{"compound": "Y3AsS2(11-20) surface", "space_group": "P-3m1", "system": "3.9 Å thick", "method": "r2SCAN", "surface energy [J/m²]": 1.19}
{"compound": "Nb8Au", "space_group": "I4/mmm", "system": "(100) surface, 19.3 Å film", "method": "HSE06", "remark": "doubtful: it includes the strain energy of another functional's geometry", "surface energy [J/m²]": 2.97}
{"compound": "Pu2Ni2In", "space_group": "P4/mbm", "system": "(100) surface, 7.1 Å film", "method": "PBEsol", "remark": "not the ground state", "surface energy [J/m²]": 1.46}
{"compound": "SrTiN2", "space_group": "P4/nmm", "system": "(100) surface, 17.3 Å film", "method": "r2SCAN+SOC", "surface energy [J/m²]": 1.36}
{"compound": "SnPb4S5(100) surface", "space_group": "I4/m", "system": "4.6 Å thick", "method": "PET-OMat-S (machine-learned potential)", "surface energy [J/m²]": 0.32}
{"compound": "ZnZrHfMg(110) surface", "space_group": "P4mm", "system": "8.7 Å thick", "method": "PET-OMat-S (machine-learned potential)", "surface energy [J/m²]": 1.33}
{"compound": "TlBeCl3(110) surface", "space_group": "C2/m", "system": "13.5 Å thick", "method": "PET-OMat-S (machine-learned potential)", "surface energy [J/m²]": 0.07}
{"compound": "GaCuPt4(100) surface", "space_group": "C2/m", "system": "11.0 Å thick", "method": "r2SCAN", "surface energy [J/m²]": 1.78}
{"compound": "RhCs4O4(100) surface", "space_group": "I4/m", "system": "17.2 Å thick", "method": "MACE-MPA-0 (machine-learned potential)", "remark": "not the ground state", "surface energy [J/m²]": 0.28}
{"compound": "GaIn4AsSb4(010) surface", "space_group": "Imm2", "system": "9.0 Å thick", "method": "r2SCAN", "surface energy [J/m²]": 0.46}
{"compound": "Fe2GeO5(010) surface", "space_group": "Cmcm", "system": "9.8 Å thick", "method": "PBEsol", "surface energy [J/m²]": 0.60}
{"compound": "Y2NBi", "space_group": "P4/nmm", "system": "(100) surface, 9.0 Å film", "method": "HSEsol", "remark": "doubtful: it includes the strain energy of another functional's geometry", "surface energy [J/m²]": 1.15}
{"compound": "WTa5(100) surface", "space_group": "Cmmm", "system": "13.8 Å thick", "method": "EAM (force field)", "surface energy [J/m²]": 2.07}
{"compound": "ZrHfN2O(100) surface", "space_group": "I4mm", "system": "8.0 Å thick", "method": "r2SCAN+SOC", "remark": "doubtful: it includes the strain energy of another functional's geometry", "surface energy [J/m²]": 1.18}
{"compound": "LaCu3Ge2", "space_group": "P63/mmc", "system": "(10-10) surface, 7.1 Å film", "method": "LDA", "remark": "doubtful: it includes the strain energy of another functional's geometry", "surface energy [J/m²]": 1.54}
{"compound": "Ba6NO3F2(010) surface", "space_group": "C2/m", "system": "17.6 Å thick", "method": "r2SCAN", "surface energy [J/m²]": 0.43}